Simulation summary

PBEsol run on Al₅Ga₃Te₄Se₄, neutral vacancy on the Se sublattice (V_Se) (site 2 of 3) in a sheet, 32-atom simulation cell, with respect to the elemental phases finished: formation enthalpy = 3.30 eV